First-principles data

Zr-Ru-Ir compound Zr₄RuIr₃ (space group I4/mmm, No. 139); r2SCAN; main component Vzz of the EFG tensor at Ru: 1.14 ×10²¹ V/m²